Computed values

[ωB97M-V//ωB97X-D3(BJ)] the gas-phase dissociative ionization e⁻ + GaCl2(NH3) → GaCl2⁺ + NH3 + 2 e⁻ (remark: not checked against measurements): thermochemical onset at 0 K = 9.04 eV
[ωB97M-V//ωB97X-D3(BJ)] gas-phase dissociative ionization e⁻ + BMe(NEtMe) → BMe + NEtMe⁺ (rearranged) + 2 e⁻ (remark: not checked against measurements): thermochemical onset at 0 K = 9.18 eV
[ωB97M-V//ωB97X-D3(BJ)] ion-pair production in the gas phase (e + SiH2(NiPr2) → SiH(NiPr2)⁺ + H⁻ + e) (remark: not checked against measurements): thermochemical onset at 0 K = 9.01 eV
[r2SCAN-D4//ωB97X-D3(BJ)] gas-phase dissociative electron attachment e⁻ + TiCpF3 → TiF3 + Cp⁻ (remark: not checked against measurements): thermochemical onset at 0 K = 1.58 eV
[CCSD(T)//ωB97X-D3(BJ)] gas-phase dissociative ionization e⁻ + EtPO3H2 → PO(OH)2 + C2H5⁺ + 2 e⁻, parent molecule: ethylphosphonic acid (remark: not checked against measurements): thermochemical onset at 0 K = 12.00 eV
[PBE0-D3(BJ)//ωB97X-D3(BJ)] the gas-phase ion-pair formation e⁻ + AlH(SMe) → AlH⁺ + SMe⁻ + e⁻ (remark: not checked against measurements): thermochemical onset at 0 K = 8.95 eV
[r2SCAN-D4//ωB97X-D3(BJ)] gas-phase ion-pair formation e⁻ + GaMe2(AsH3) → GaMe2⁻ + AsH3⁺ + e⁻ (remark: not checked against measurements): thermochemical onset at 0 K = 9.11 eV
[PBE0-D3(BJ)//ωB97X-D3(BJ)] the gas-phase dissociative ionization e⁻ + AlMe2Cl → AlMe2 + Cl⁺ + 2 e⁻ (remark: not checked against measurements): thermochemical onset at 0 K = 18.12 eV